[PET-OMat-S (machine-learned potential)] Cs2LiSb (Cmcm), (010) surface, 17.5 Å film: surface energy = 0.28 J/m2
[GGA-PBEsol] ReGa3(100) slab (P42/mnm), 9.7-Å-thick slab: surface energy = 1.84 J/m2
[r²SCAN] orthorhombic FeS2(100) slab, 4.4-Å-thick slab: surface energy = 2.06 J/m2
[r²SCAN] InAlBSb3 (Cm), (010) surface, 8.3 Å film: surface energy = 0.50 J/m2
[vdW-DF-C09] ordered Cs0.5Rb0.5SbS2(100) slab (C2), 7.9-Å-thick slab (remark: doubtful: it includes the strain energy of another functional's geometry): surface energy = 0.25 J/m2
[HSE12s] AgMnO4(010) slab (P21/c), 4.2-Å-thick slab (remark: doubtful: it includes the strain energy of another functional's geometry): surface energy = 0.06 J/m2
[TM] Hf2AlC MAX phase (P63/mmc), (10-10) surface, 14.0 Å film (remark: doubtful: it includes the strain energy of another functional's geometry): surface energy = 2.81 J/m2
[PET-OMat-S (machine-learned potential)] Sc3CAs(100) slab (Cmcm), 5.3-Å-thick slab (remark: doubtful: the cell isn't fully relaxed): surface energy = 1.53 J/m2
[SCAN+rVV10] Sc3P(010) slab (Pnma), 12.4-Å-thick slab (remark: doubtful: it includes the strain energy of another functional's geometry): surface energy = 1.70 J/m2
[mBEEF] Mg4Rh2Ag3(10-10) slab (P-3m1), 7.7-Å-thick slab (remark: doubtful: it includes the strain energy of another functional's geometry): surface energy = 1.39 J/m2
[AM05] LaInAl(11-20) slab (P-6m2), 7.1-Å-thick slab (remark: doubtful: it includes the strain energy of another functional's geometry): surface energy = 1.14 J/m2
[HISS] Ti2MoAu(110) slab (Fm-3m), 11.1-Å-thick slab (remark: doubtful: it includes the strain energy of another functional's geometry): surface energy = 2.24 J/m2
[r²SCAN] Sc6AsS5(010) slab (C2/m), 16.5-Å-thick slab: surface energy = 1.11 J/m2
[r²SCAN] Hf4GeC2Bi(11-20) slab (P-6m2), 5.0-Å-thick slab: surface energy = 1.91 J/m2
[r2SCAN+SOC] Ti2NbMo3 (Amm2), (010) surface, 6.5 Å film (remark: doubtful: it includes the strain energy of another functional's geometry): surface energy = 2.62 J/m2
[DFT-LDA] Hf2PtAu (P21/m), (010) surface, 8.7 Å film (remark: doubtful: it includes the strain energy of another functional's geometry): surface energy = 2.36 J/m2